First-principles data

VTaHf<sub>5</sub>C<sub>3</sub> (P3m1, #156) by WC -> net spin moment 0.12 μB per atom
AuSnSb (C2) by r2SCAN -> theoretical density 8.419 g/cm³, average nearest-neighbour interatomic distance 2.680 Å, unit-cell edge length a 8.064 Å, cell length b 6.844 Å, c-axis length 6.934 Å, lattice angle β of the conventional cell 115.6 degrees
KRbU2O6 (Fm-3m), +3% uniaxial strain along [111] by HSE06 (remark: doubtful: the result may have an error that comes from the set-up or the analysis) -> energy at which optical absorption first reaches 10 per micrometre 6.050 eV, reflectance R at λ = 589 nm 11.25 %, optical constant n at 589 nm 2.009, optical constant k at λ = 589 nm 0.000, optical constant n at 193 nm 2.795, optical constant k at λ = 193 nm 0.479
rutile SnO<sub>2</sub> (P4<sub>2</sub>/mnm, #136), (100) biaxial strain, ε = +3% by HSE06 -> calculated E<sub>g</sub> 2.55 eV; vs experimental value: unstrained SnO2 (P42/mnm): band gap 3.6 eV (bulk)
Li2CdGeSe2Te2 (Fmm2) by r2SCAN -> theoretical density 4.587 g/cm³, average nearest-neighbour interatomic distance 2.516 Å, unit-cell edge length a 8.414 Å, cell length b 8.723 Å, c-axis length 12.07 Å, Li-site bond length averaged over the 4 nearest neighbours 2.625 Å
ZnSbAs (P3m1), -4.5% biaxial strain in the (0001) plane by r2SCAN -> DOS within ~0.2 eV of E<sub>F</sub> 0.322 states/eV per atom, average electron speed at the Fermi level 10.59 10⁵ m/s, strain energy 33.01 meV per atom, avg. in-plane stress (+ = tension) -5.584 GPa
C<sub>6</sub>H<sub>22</sub>Cl<sub>4</sub>N<sub>2</sub>Sn (P-1, #2) by PBEsol+D3(BJ) -> calculated E<sub>g</sub> 4.44 eV
TaW4Cr4 (I4/mmm), at 3 GPa by r²SCAN+rVV10 -> DOS within ~0.2 eV of E<sub>F</sub> 0.491 states/eV per atom
Mo<sub>2</sub>NbTa<sub>3</sub> (I4/mmm, #139), (001) biaxial strain, ε = +1% by MS2 -> DOS within ~0.4 eV of E<sub>F</sub> 1.021 states/eV per atom
half-Heusler NiErSb (F-43m, #216), biaxially strained by +2% in the (110) plane, cell otherwise fixed by HSE12s -> net spin moment 1.00 μB per atom
CS<sub>2</sub> (Pa-3, #205) by HSE06+D3 -> calculated smallest direct gap 4.496 eV
Sn<sub>2</sub>Ni<sub>2</sub>NbY (R3m, #160) by MACE-MPA-0 (machine-learned potential) -> C44 61.57 GPa, Poisson's ratio (Hill) 0.280, polycrystalline longitudinal sound velocity 5.126 km/s, aggregate shear-wave velocity V<sub>S</sub> 2.835 km/s, θ<sub>D</sub> from elastic constants 347.7 K